First-principles data

bare Ir(111), O atom (in C4CrO4; bonded to C; O-C 1.15 Å; one of 3 alike) of reacted Cr(CO)6 (split into C4CrO4 (on Ir) and 2 × CO (on Ir)), coverage 0.98 per nm²; r2SCAN+rVV10 (remark: other products may be lower); perpendicular height above the outermost heavy atom of the adsorbate-free substrate 3.2 Å
adsorbate-free Ru(0001), Cl atom (in Cl3Mo; bonded to Mo, and to Ru of the surface; Cl-Mo 2.48 Å, Cl-surface Ru 2.52 Å) of the adsorbed product of the step MoCl4* → MoCl3* + Cl* (earlier: MoCl5 dissociates at its bond to Cl), θ = 0.99 nm⁻²; r2SCAN+rVV10 (remark: the product may have lower forms); perpendicular height above the outermost heavy atom of the adsorbate-free substrate 2.5 Å